Simulation summary

At the PBE level, α-Ti (space group P63/mmc) (+1% biaxial strain in the (0001) plane) (remark: without LO-TO splitting) shows a highest phonon wavenumber at q = 0 (without LO–TO splitting) of 186 cm^-1. According to PBEsol, PbZrO₂Se (space group P4/mmm) (P = 7.5 GPa) (remark: without LO-TO splitting) has a highest phonon wavenumber at q = 0 (without LO–TO splitting) of 480 cm^-1. According to EAM (force field), Co₂PdNi (space group P-6m2) (remark: without LO-TO splitting) has a highest phonon wavenumber at q = 0 (without LO–TO splitting) of 298 cm^-1. According to MACE-MPA-0 (machine-learned potential), NaBiHf₂O₆ (space group R3) (remark: without LO-TO splitting) has a highest phonon wavenumber at q = 0 (without LO–TO splitting) of 756 cm^-1. According to MACE-MPA-0 (machine-learned potential), Au2CdSiSe4 (space group I-4) (remark: without LO-TO splitting) has a highest phonon wavenumber at q = 0 (without LO–TO splitting) of 330 cm^-1. At the PBE level, YInN₂ (space group P4/nmm) (+1.5% biaxial strain parallel to (001), zero out-of-plane strain) (remark: without LO-TO splitting) shows a highest phonon wavenumber at q = 0 (without LO–TO splitting) of 576 cm^-1. According to PBEsol, InSrH₃ (space group Pm-3m) (remark: without LO-TO splitting) has a highest phonon wavenumber at q = 0 (without LO–TO splitting) of 509 cm^-1. At the SevenNet-l3i5 (machine-learned potential) level, Y₂GaN₃ (space group P3m1) (remark: without LO-TO splitting) shows a highest phonon wavenumber at q = 0 (without LO–TO splitting) of 606 cm^-1. At the PET-OMAD-S (machine-learned potential) level, TiSnS₄ (space group I-4) (remark: without LO-TO splitting) shows a highest phonon wavenumber at q = 0 (without LO–TO splitting) of 419 cm^-1. According to SevenNet-l3i5 (machine-learned potential), CaHgF4 (space group Cmmm) (remark: without LO-TO splitting) has a highest phonon wavenumber at q = 0 (without LO–TO splitting) of 408 cm^-1. According to PBEsol, Pt₂ZnSn (space group F-43m) (remark: without LO-TO splitting) has a highest phonon wavenumber at q = 0 (without LO–TO splitting) of 162 cm^-1. At the PET-OMAD-S (machine-learned potential) level, W₂CTa (space group R-3m) (remark: without LO-TO splitting) shows a highest phonon wavenumber at q = 0 (without LO–TO splitting) of 613 cm^-1.